tetragonal Cu12Ga3Ge (P4/mmm, no. 123) / r2SCAN meta-GGA / resistivity times mean free path along worst axis 9.30 ×10⁻¹⁶ Ω m²
tetragonal Ca5Zn3 (I4/mcm, no. 140) / r2SCAN meta-GGA / resistivity times mean free path along worst axis 24.3 ×10⁻¹⁶ Ω m² / spin polarisation of current -22 %
Co2Si3P (P-4m2) / r2SCAN meta-GGA / resistivity times mean free path along worst axis 14.4 ×10⁻¹⁶ Ω m²
tetragonal SrLa3Ge8 (P-4m2, no. 115) / r2SCAN meta-GGA / resistivity times mean free path along worst axis 23.7 ×10⁻¹⁶ Ω m²
monoclinic La3Ag3Al (C2/m, no. 12) / r2SCAN meta-GGA / resistivity times mean free path along worst axis 34.4 ×10⁻¹⁶ Ω m² / spin polarisation of current 1 %
tetragonal Hf2Pt3Cu (P4mm, no. 99) / r2SCAN meta-GGA / resistivity times mean free path along worst axis 25.0 ×10⁻¹⁶ Ω m²
hexagonal Ba2SrGa2Al3 (P6_3/mmc, no. 194) / r2SCAN meta-GGA / resistivity times mean free path along worst axis 27.3 ×10⁻¹⁶ Ω m²
orthorhombic BaSr2In (Immm, no. 71) / r2SCAN meta-GGA / resistivity times mean free path along worst axis 32.1 ×10⁻¹⁶ Ω m² / spin polarisation of current -10 %
tetragonal CrCo3Ni4 (I4/mmm, no. 139) / r2SCAN meta-GGA / resistivity times mean free path along worst axis 14.4 ×10⁻¹⁶ Ω m² / spin polarisation of current 2 %
orthorhombic La2PS (Pmmn, no. 59) / r²SCAN+rVV10 / resistivity times mean free path along worst axis 23.1 ×10⁻¹⁶ Ω m²
monoclinic Ag2Zn3 (C2/m, no. 12) / r2SCAN meta-GGA / resistivity times mean free path along worst axis 11.3 ×10⁻¹⁶ Ω m²
tetragonal SrCu8P4 (I4/m, no. 87) / r2SCAN meta-GGA / resistivity times mean free path along worst axis 31.5 ×10⁻¹⁶ Ω m²
orthorhombic Au4In3Sb (Pmm2, no. 25) / r2SCAN meta-GGA / resistivity times mean free path along worst axis 18.0 ×10⁻¹⁶ Ω m²
tetragonal La2TaPt3Si4 (P-4m2, no. 115) / r2SCAN meta-GGA / resistivity times mean free path along worst axis 72.6 ×10⁻¹⁶ Ω m²
tetragonal RbCoOsP2 (I-4m2, no. 119) / r2SCAN meta-GGA / resistivity times mean free path along worst axis 212 ×10⁻¹⁶ Ω m²
orthorhombic La3Rh4Si4 (Immm, no. 71) / r2SCAN meta-GGA / resistivity times mean free path along worst axis 51.6 ×10⁻¹⁶ Ω m²